crystal & space group & functional & result \\
\hline
Na$_{10}$SrSn$_{12}$ & I$\bar{4}$3m, cubic & DFT-r2SCAN & Na phonon band center 117 cm-1; Sr phonon band center 127 cm-1; Sn phonon band center 94 cm-1 \\
Li$_2$CuO$_2$ & Immm, orthorhombic & DFT-r2SCAN & Li phonon band center 452 cm-1; Cu phonon band center 218 cm-1; O phonon band center 421 cm-1 \\
CdZnS2 & P-4m2 & DFT-r2SCAN & Cd phonon band center 103 cm-1; Zn phonon band center 143 cm-1; S phonon band center 261 cm-1 \\
AgCrTiS$_4$ & I2$_1$2$_1$2$_1$, orthorhombic & DFT-r2SCAN & ⟨ω$_{ph}$⟩ 216 cm-1; Debye characteristic temperature from the first moment of the phonon spectrum 415 K; widest phononic band gap 12 cm-1; zero-point energy 40.3 meV atom⁻¹; constant-volume specific heat capacity at 298 K 0.468 J g⁻¹ K⁻¹ \\
Cr$_2$HfS$_4$ & C2/m, monoclinic & DFT-r2SCAN & Cr phonon band center 195 cm-1; Hf phonon band center 110 cm-1; S phonon band center 246 cm-1 \\
Ag$_4$MnSb$_2$S$_6$ & P2$_1$/c, monoclinic & DFT-r2SCAN & Ag phonon band center 70 cm-1; Mn phonon band center 128 cm-1; Sb phonon band center 118 cm-1; S phonon band center 228 cm-1 \\
MgHgTe$_2$ & Pmn2$_1$, orthorhombic & r²SCAN+rVV10 & Mg phonon band center 227 cm-1; Hg phonon band center 58 cm-1; Te phonon band center 101 cm-1 \\
Ga7Te10 & R32 & r²SCAN+rVV10 & Ga phonon band center 160 cm-1; Te phonon band center 104 cm-1 \\
Nd$_2$SiO$_4$Se & Pbcm, orthorhombic & DFT-r2SCAN & Nd phonon band center 131 cm-1; Si phonon band center 585 cm-1; O phonon band center 481 cm-1; Se phonon band center 127 cm-1 \\
MgCd4S5 & R3m & r²SCAN+rVV10 & Mg phonon band center 252 cm-1; Cd phonon band center 100 cm-1; S phonon band center 249 cm-1 \\
Ca$_2$YAgSe$_4$ & P2/m, monoclinic & r²SCAN+rVV10 & Ag phonon band center 43 cm-1; Ca phonon band center 178 cm-1; Y phonon band center 134 cm-1; Se phonon band center 130 cm-1 \\
scheelite ZrGeO$_4$ & - & DFT-r2SCAN & Zr phonon band center 230 cm-1; Ge phonon band center 292 cm-1; O phonon band center 492 cm-1 \\
Ba$_2$AuBi & Fm$\bar{3}$m, cubic & r²SCAN+rVV10 & Ba phonon band center 73 cm-1; Au phonon band center 32 cm-1; Bi phonon band center 67 cm-1 \\
CuInF6 & R-3 & DFT-r2SCAN & Cu phonon band center 288 cm-1; In phonon band center 175 cm-1; F phonon band center 309 cm-1 \\
ZnFe$_2$F$_6$ & P4$_2$/mnm, tetragonal & r²SCAN+U & Zn phonon band center 189 cm-1; Fe phonon band center 217 cm-1; F phonon band center 283 cm-1 \\
MgHfO3 & R-3 & DFT-r2SCAN & Mg phonon band center 303 cm-1; Hf phonon band center 167 cm-1; O phonon band center 451 cm-1 \\
Li4Zn(NH2)6 & C2221 & DFT-r2SCAN & Li phonon band center 404 cm-1; Zn phonon band center 163 cm-1; N phonon band center 468 cm-1; H phonon band center 1616 cm-1 \\
Rb$_3$Nb(O$_2$)$_4$ & I$\bar{4}$2m, tetragonal & DFT-r2SCAN & Rb phonon band center 81 cm-1; Nb phonon band center 282 cm-1; O phonon band center 399 cm-1 \\
LaGaOS$_2$ & Pca2$_1$, orthorhombic & DFT-r2SCAN & La phonon band center 130 cm-1; Ga phonon band center 183 cm-1; O phonon band center 360 cm-1; S phonon band center 247 cm-1 \\
KNaSmTaO5 & P4/nmm & DFT-r2SCAN & K phonon band center 108 cm-1; Na phonon band center 239 cm-1; Sm phonon band center 131 cm-1; Ta phonon band center 192 cm-1; O phonon band center 422 cm-1 \\
monoclinic KBiP2Se6 & P2_1, no. 4 & r²SCAN+rVV10 & K phonon band center 105 cm-1; Bi phonon band center 62 cm-1; P phonon band center 375 cm-1; Se phonon band center 131 cm-1 \\
C$_{12}$H$_{18}$BaN$_8$O$_{10}$ & C2, monoclinic & r²SCAN+rVV10 & Ba phonon band center 101 cm-1; C phonon band center 895 cm-1; O phonon band center 461 cm-1; N phonon band center 788 cm-1; H phonon band center 1714 cm-1 \\
CuHg2GaTe4 & I-42m & r²SCAN+rVV10 & Cu phonon band center 121 cm-1; Hg phonon band center 62 cm-1; Ga phonon band center 155 cm-1; Te phonon band center 114 cm-1 \\
CaCu$_3$Ga$_2$Ta$_2$O$_{12}$ & Pn$\bar{3}$, cubic & DFT-r2SCAN & Ca phonon band center 185 cm-1; Cu phonon band center 211 cm-1; Ga phonon band center 231 cm-1; Ta phonon band center 174 cm-1; O phonon band center 455 cm-1 \\